DFT results

r2SCAN predicts that Ni3Al2Si (Cmmm) has a density of 6.26 g/cc, a formation energy with respect to competing phases of 19 meV/atom, a crystal binding energy relative to isolated atoms of 4.90 eV per atom and a density of states at the Fermi energy of 0.31 per eV per atom.
HSE06, with the vacuum from r2SCAN+rVV10 gives the (110) surface plane of ordered TlI0.5Cl0.5 (P4/mmm) an E_vac − E_VBM (HSE06) of 5.84 eV and an E_vac − E_CBM (HSE06, most stable face) of 3.51 eV.